CsHP2O6 [P-1]; r²SCAN; nearest neighbours (H–O) 1.05 Å; nearest neighbours (P–O) 1.47 Å; nearest neighbours (Cs–O) 3.06 Å
Sc3Pd2CuAl3 [P-62m]; r²SCAN; nearest neighbours (Cu–Al) 2.50 Å; nearest neighbours (Pd–Al) 2.74 Å; nearest neighbours (Sc–Pd) 2.78 Å
LaPt3Ge [I4mm]; r²SCAN; nearest neighbours (Pt–Ge) 2.40 Å; nearest neighbours (La–Pt) 3.06 Å
MgZrPt6 [P4/mmm]; r²SCAN; nearest neighbours (Mg–Pt) 2.79 Å; nearest neighbours (Pt–Pt) 2.79 Å; nearest neighbours (Zr–Pt) 2.82 Å
CuMg6CoO8 [P4/mmm]; r²SCAN+U; nearest neighbours (Mg–O) 2.08 Å; nearest neighbours (Cu–O) 2.09 Å; nearest neighbours (Co–O) 2.11 Å
NaAgGaCl5 [C2/c]; r²SCAN+rVV10; nearest neighbours (Ga–Cl) 2.17 Å; nearest neighbours (Ag–Cl) 2.42 Å; nearest neighbours (Na–Cl) 2.61 Å
Fr2HCl [R-3m]; r²SCAN+rVV10; nearest neighbours (Fr–H) 3.26 Å; nearest neighbours (Fr–Cl) 3.50 Å
La4Ir2Pd [C2/m]; r²SCAN; nearest neighbours (La–Ir) 2.83 Å; nearest neighbours (Ir–Pd) 2.96 Å
Ca3Pd7Ag2 [R-3m]; r²SCAN; nearest neighbours (Pd–Pd) 2.68 Å; nearest neighbours (Pd–Ag) 2.75 Å; nearest neighbours (Ca–Pd) 3.08 Å; nearest neighbours (Ca–Ag) 3.13 Å
TiAuSn [P6_3mc]; r²SCAN; nearest neighbours (Au–Sn) 2.69 Å; nearest neighbours (Ti–Au) 2.90 Å
Mg3Rh4Ga [R-3m]; r²SCAN; nearest neighbours (Rh–Ga) 2.58 Å; nearest neighbours (Mg–Rh) 2.61 Å
SrZn6Al4 [P-6m2]; r²SCAN; nearest neighbours (Zn–Al) 2.58 Å; nearest neighbours (Sr–Zn) 3.37 Å